With GFN1-xTB (tight binding), we obtain for 4H-SiC (P63mc) (started as P63mc (form 1)) a ΔE relative to R3m of 10.57 meV per atom.